Computed values

Calculations on Be on Ga's site next to Ca on Ga's site in beta-Ga2O3 [C2/m] (charge 0, on the Ga site with 4 O at 1.84 to 1.87 Å and the Ga site with 6 O at 1.94 to 2.08 Å, atom: Ca with 6 O at 2.15 to 2.43 Å, part of the defect) with PBEsol ΔSCF on r2SCAN geometries (remark: such values missed their lab check, which had only other elements) yield a ΔE_B(Ca 2p) relative to Ca_Ga (q = -1) of 1.00 eV.
With r2SCAN-D4/SMD//B3LYP-D4, we obtain for Zr–O bond cleavage in Zr(OH)3-OZr(OH)3 (a cluster model of ZrO2) by aqueous NH2OH attacking through its O atom (3 further explicit waters, etchant at 1 mol/L, a path on which the metal first binds the new group) (remark: this method missed its lab check; the metal has fewer neighbors than in many solids, so may react far more easily than its film; the metal may hold too few waters; ωB97M-V's barriers on metals are below measured ones; forms with a further bridge, which can be much lower, were left out) a Gibbs free energy barrier at 25 °C (largest rise from the reactants or any preceding minimum) of 48.0 kJ/mol and a log₁₀(k_TST/s⁻¹) per bond (25 °C, [etchant] = 1 M) of 4.4.